DFT results

Task: estimate the r²SCAN+rVV10 on rev-vdW-DF2 geometries result for an ordered monolayer of the thiol C7H8S (R-SH → RS* + ½ H2, R = benzyl) on bare Ir(111) substrate (remark: not checked against measurements; a thicker slab probably binds a little more strongly; a small difference, which magnifies errors).
Answer: reaction energy per added molecule (on going from 3.93 to 4.49 per nm², negative if favourable) -1.2 eV and reaction energy per added molecule (on going from 4.49 to 5.24 per nm², negative if favourable) -1.9 eV